Relaxed structures from a DFT study of Ir(CH2CHCH) adsorbed on Si-terminated IrSi(011) (axes b < a < c) precovered with 15.3 Si per nm²

They can include metastable forms and reference structures, such as a clean host or a free molecule. Learned potentials proposed many of the starting structures, and made any amorphous part.

A slab (C3H4Ir49Si72), relaxed in rev-vdW-DF2 with the first 48 atoms held:
128
Lattice="13.176 0 0 -5.5698 11.9409 0 0 0 27.5" pbc="T T F"
Si 6.923 2.416 6
Si -0.296 2.818 6
Si 2.237 5.401 6
Si 8.194 5.803 6
Si -2.449 8.386 6
Si 3.507 8.788 6
Si 6.04 11.371 6
Si -1.179 11.774 6
Ir 0.398 0.6 6.788
Ir 4.62 2.107 6.788
Ir 8.888 3.585 6.788
Ir -0.066 5.092 6.788
Ir 4.201 6.571 6.788
Ir 8.423 8.078 6.788
Ir -0.485 9.556 6.788
Ir 3.737 11.063 6.788
Ir 6.696 0.194 7.05
Ir 10.963 1.672 7.05
Ir 2.009 3.179 7.05
Ir 6.277 4.657 7.05
Ir -2.677 6.164 7.05
Ir 1.59 7.643 7.05
Ir 5.812 9.15 7.05
Ir -3.096 10.628 7.05
Si 2.703 0.961 7.837
Si 8.66 1.364 7.837
Si 11.193 3.947 7.837
Si 3.973 4.349 7.837
Si 6.506 6.932 7.837
Si -0.713 7.334 7.837
Si 1.82 9.917 7.837
Si 7.777 10.319 7.837
Si 12.434 0.724 8.916
Si 5.215 1.126 8.916
Si 7.747 3.709 8.916
Si 0.528 4.111 8.916
Si 3.061 6.694 8.916
Si 9.018 7.096 8.916
Si -1.625 9.68 8.916
Si 4.331 10.082 8.916
Ir 10.131 0.415 9.704
Ir 1.222 1.894 9.704
Ir 5.444 3.401 9.704
Ir 9.712 4.879 9.704
Ir 0.758 6.386 9.704
Ir 5.025 7.864 9.704
Ir -3.929 9.371 9.704
Ir 0.339 10.849 9.704
Ir -1.363 2.987 9.901
Ir 2.83 4.476 9.927
Ir 2.443 8.967 9.943
Ir 6.635 10.442 9.933
Ir 3.302 0.017 10.019
Ir 7.525 1.502 9.987
Ir 7.113 5.986 10.001
Ir -1.832 7.471 10
Si 9.54 2.65 10.61
Si 3.495 2.296 10.725
Si 7.292 8.283 10.717
Si 0.14 8.634 10.71
Si 2.631 11.227 10.736
Si -1.147 5.222 10.807
Si 4.783 5.641 10.756
Si -4.617 11.613 10.84
Si 0.119 2.092 11.817
Si 6.008 2.375 11.82
Si 8.573 4.999 11.798
Si 1.371 5.435 11.813
Si -3.313 8.385 11.834
Si 5.232 11.328 11.827
Si 3.972 8.013 11.853
Si -0.801 10.98 11.856
Ir 10.998 1.746 12.444
Ir 1.613 7.72 12.504
Ir 8.281 2.69 12.648
Ir 6.263 4.678 12.613
Ir -3.118 10.659 12.643
Ir 6.766 0.179 12.654
Ir 2.114 3.28 12.654
Ir -2.599 6.156 12.664
Ir 7.925 7.135 12.72
Ir 5.928 9.184 12.737
Ir 3.285 10.188 12.833
Ir 4.101 1.226 12.851
Ir 3.665 5.805 12.929
Ir -1.046 8.726 12.858
Ir -0.487 4.308 13.103
Ir 7.408 11.777 13.16
Si 10.327 3.857 13.327
Si 9.082 0.554 13.553
Si 1.797 1.038 13.557
Si 4.445 3.513 13.605
Si 0.986 9.91 13.6
Si -0.24 6.622 13.665
Si 5.676 6.909 13.665
Si 8.217 9.462 13.656
Si 11.413 1.109 14.718
Si 2.339 6.998 14.732
Si 0.96 3.246 14.816
Si -2.483 9.914 14.892
Si 8.544 3.415 15.011
Si 6.475 4.669 15.046
Si 10.01 5.619 14.999
Si 6.904 0.333 15.106
Si 2.836 4.615 15.101
Si 3.152 9.179 15.146
Si 4.852 1.454 15.24
Si 8.252 7.187 15.167
Si 5.513 9.127 15.16
Si -0.512 8.825 15.44
Si 2.951 0.193 15.566
Si -1.022 4.733 15.565
Si 7.207 10.799 15.624
Ir 0.624 1.052 15.736
Si 9.065 1.22 15.998
Si 0.313 6.679 16.064
Si 6.091 6.854 16.111
Si 4.697 3.586 16.195
Si 8.892 9.164 16.16
Si 1.266 10.179 16.201
Si -1.167 2.554 16.499
C 1.047 1.363 17.757
H 2.062 1.144 18.11
C 11.919 2.136 18.344
H 11.242 1.271 18.475
C 0.167 1.8 18.681
H 11.513 2.965 18.945
H 0.486 1.914 19.725

A slab (C3H4Ir49Si72), relaxed in rev-vdW-DF2 with the first 48 atoms held:
128
Lattice="13.176 0 0 -5.5698 11.9409 0 0 0 27.5" pbc="T T F"
Si 6.923 2.416 6
Si -0.296 2.818 6
Si 2.237 5.401 6
Si 8.194 5.803 6
Si -2.449 8.386 6
Si 3.507 8.788 6
Si 6.04 11.371 6
Si -1.179 11.774 6
Ir 0.398 0.6 6.788
Ir 4.62 2.107 6.788
Ir 8.888 3.585 6.788
Ir -0.066 5.092 6.788
Ir 4.201 6.571 6.788
Ir 8.423 8.078 6.788
Ir -0.485 9.556 6.788
Ir 3.737 11.063 6.788
Ir 6.696 0.194 7.05
Ir 10.963 1.672 7.05
Ir 2.009 3.179 7.05
Ir 6.277 4.657 7.05
Ir -2.677 6.164 7.05
Ir 1.59 7.643 7.05
Ir 5.812 9.15 7.05
Ir -3.096 10.628 7.05
Si 2.703 0.961 7.837
Si 8.66 1.364 7.837
Si 11.193 3.947 7.837
Si 3.973 4.349 7.837
Si 6.506 6.932 7.837
Si -0.713 7.334 7.837
Si 1.82 9.917 7.837
Si 7.777 10.319 7.837
Si 12.434 0.724 8.916
Si 5.215 1.126 8.916
Si 7.747 3.709 8.916
Si 0.528 4.111 8.916
Si 3.061 6.694 8.916
Si 9.018 7.096 8.916
Si -1.625 9.68 8.916
Si 4.331 10.082 8.916
Ir 10.131 0.415 9.704
Ir 1.222 1.894 9.704
Ir 5.444 3.401 9.704
Ir 9.712 4.879 9.704
Ir 0.758 6.386 9.704
Ir 5.025 7.864 9.704
Ir -3.929 9.371 9.704
Ir 0.339 10.849 9.704
Ir -1.37 2.978 9.904
Ir 2.825 4.467 9.941
Ir 3.33 0.029 10.01
Ir 7.522 1.512 10.009
Ir 7.094 5.962 10.032
Ir -1.835 7.477 9.981
Ir 2.445 8.964 9.956
Ir 6.639 10.439 9.966
Si 9.517 2.658 10.633
Si 7.289 8.262 10.728
Si 0.152 8.631 10.683
Si 2.591 11.238 10.74
Si -4.53 11.621 10.659
Si 3.489 2.306 10.769
Si -1.134 5.217 10.759
Si 4.791 5.615 10.788
Si 0.145 2.069 11.805
Si 8.511 4.962 11.798
Si 1.364 5.42 11.813
Si -3.364 8.364 11.84
Si 5.144 11.267 11.779
Si 6.01 2.443 11.88
Si 3.95 7.995 11.855
Si -0.802 11.019 11.859
Ir 10.998 1.649 12.401
Ir -2.654 6.125 12.515
Ir 1.595 7.691 12.523
Ir -3.105 10.627 12.594
Ir 6.693 0.228 12.718
Ir 7.444 11.668 12.707
Ir 8.35 2.643 12.773
Ir 2.052 3.292 12.751
Ir 7.88 7.144 12.755
Ir -1.072 8.698 12.75
Ir 5.862 9.189 12.769
Ir 3.204 10.178 12.827
Ir 4.021 1.256 12.894
Ir 6.288 4.684 12.889
Ir 3.664 5.804 12.928
Ir -0.547 4.305 13.047
Si 10.359 3.808 13.364
Si 9.145 0.467 13.56
Si -0.331 6.606 13.616
Si 8.154 9.501 13.623
Si 0.902 9.922 13.572
Si 1.66 0.983 13.684
Si 4.367 3.519 13.68
Si 5.63 6.95 13.722
Si 11.799 0.756 14.52
Si 8.075 4.028 14.771
Si 9.809 5.784 14.822
Si 2.159 7.015 14.774
Si 0.76 3.317 14.867
Si -2.651 10.255 14.931
Si 6.602 0.453 15.145
Si 2.639 4.657 15.074
Si 5.312 9.219 15.132
Si 8.092 7.334 15.224
Si 2.947 9.209 15.175
Si 4.57 1.556 15.323
Si -0.753 8.927 15.311
Si 6.025 4.914 15.388
Si 8.572 1.774 15.465
Si -1.327 4.696 15.529
Si 2.683 0.403 15.939
Ir 0.459 1.251 15.93
Si 0.024 6.735 16.012
Si 8.687 9.377 16.054
Si 11.119 2.476 16.156
Si 1.038 10.242 16.163
Si 6.836 10.862 16.154
Si 5.971 7.108 16.26
Si 4.34 3.652 16.372
C 7.321 11.903 17.646
C 11.104 1.801 17.945
H 10.334 1.023 18.057
C 12.488 1.246 18.067
H -4.984 11.485 18.166
H 10.911 2.6 18.672
H -0.027 1.758 18.775

A slab (C3H4Ir49Si72), relaxed in rev-vdW-DF2 with the first 48 atoms held:
128
Lattice="13.176 0 0 -5.5698 11.9409 0 0 0 27.5" pbc="T T F"
Si 6.923 2.416 6
Si -0.296 2.818 6
Si 2.237 5.401 6
Si 8.194 5.803 6
Si -2.449 8.386 6
Si 3.507 8.788 6
Si 6.04 11.371 6
Si -1.179 11.774 6
Ir 0.398 0.6 6.788
Ir 4.62 2.107 6.788
Ir 8.888 3.585 6.788
Ir -0.066 5.092 6.788
Ir 4.201 6.571 6.788
Ir 8.423 8.078 6.788
Ir -0.485 9.556 6.788
Ir 3.737 11.063 6.788
Ir 6.696 0.194 7.05
Ir 10.963 1.672 7.05
Ir 2.009 3.179 7.05
Ir 6.277 4.657 7.05
Ir -2.677 6.164 7.05
Ir 1.59 7.643 7.05
Ir 5.812 9.15 7.05
Ir -3.096 10.628 7.05
Si 2.703 0.961 7.837
Si 8.66 1.364 7.837
Si 11.193 3.947 7.837
Si 3.973 4.349 7.837
Si 6.506 6.932 7.837
Si -0.713 7.334 7.837
Si 1.82 9.917 7.837
Si 7.777 10.319 7.837
Si 12.434 0.724 8.916
Si 5.215 1.126 8.916
Si 7.747 3.709 8.916
Si 0.528 4.111 8.916
Si 3.061 6.694 8.916
Si 9.018 7.096 8.916
Si -1.625 9.68 8.916
Si 4.331 10.082 8.916
Ir 10.131 0.415 9.704
Ir 1.222 1.894 9.704
Ir 5.444 3.401 9.704
Ir 9.712 4.879 9.704
Ir 0.758 6.386 9.704
Ir 5.025 7.864 9.704
Ir -3.929 9.371 9.704
Ir 0.339 10.849 9.704
Ir 2.428 8.954 9.939
Ir 6.645 10.461 9.946
Ir 3.319 0.008 9.996
Ir 7.531 1.5 9.997
Ir -1.363 2.997 9.972
Ir 2.834 4.493 9.976
Ir 7.106 5.962 10.024
Ir -1.839 7.486 10.011
Si 3.491 2.303 10.69
Si 9.516 2.664 10.674
Si -1.184 5.272 10.718
Si 7.312 8.257 10.707
Si 0.154 8.631 10.7
Si -4.547 11.595 10.726
Si 4.814 5.629 10.769
Si 2.621 11.206 10.775
Si 0.115 1.976 11.804
Si 6.035 2.439 11.839
Si 8.547 4.97 11.82
Si 1.353 5.412 11.797
Si 3.88 7.982 11.803
Si -0.806 10.931 11.837
Si 5.142 11.337 11.8
Si -3.349 8.328 11.869
Ir 10.972 1.664 12.514
Ir 1.587 7.713 12.564
Ir 5.835 9.16 12.557
Ir -3.116 10.624 12.586
Ir 6.71 0.188 12.68
Ir 4.072 1.187 12.708
Ir 8.294 2.688 12.749
Ir 2.032 3.188 12.715
Ir -2.69 6.111 12.675
Ir -0.557 4.233 12.828
Ir 6.232 4.718 12.83
Ir 7.858 7.186 12.802
Ir -1.084 8.643 12.809
Ir 7.433 11.685 12.833
Ir 3.601 5.769 12.906
Ir 3.24 10.203 12.942
Si 9.111 0.539 13.595
Si 4.385 3.432 13.595
Si 10.369 3.784 13.602
Si -0.381 6.508 13.595
Si 8.171 9.485 13.62
Si 0.861 9.926 13.594
Si 1.838 0.868 13.698
Si 5.57 6.994 13.658
Si 11.956 1.275 14.704
Si 0.433 2.96 14.681
Si 7.821 4.147 14.702
Si 2.049 6.763 14.707
Si 2.486 4.405 14.837
Si 9.437 5.91 14.848
Si 4.901 9.326 14.788
Si -2.923 10.524 15.043
Si 6.429 0.411 15.103
Si 4.322 1.397 15.208
Si 2.578 8.985 15.21
Si 6.629 10.897 15.221
Si -1.138 9.027 15.262
Si 8.295 1.887 15.397
Si 5.771 5.003 15.362
Si 7.841 7.529 15.36
Ir 0.292 5.225 15.536
Si 10.504 2.914 15.882
Si 2.244 0.701 16.066
Si 5.625 7.259 16.143
Si 0.777 10.199 16.143
Si 4.173 3.531 16.215
Si 8.398 9.63 16.182
Si -2.073 5.157 16.369
Si -0.789 7.122 16.651
H 2.081 4.715 17.541
C 1.031 5.055 17.587
H 0.475 4.205 18.03
C 0.158 7.306 18.231
C 0.924 6.232 18.496
H 0.055 8.132 18.938
H 1.479 6.161 19.443
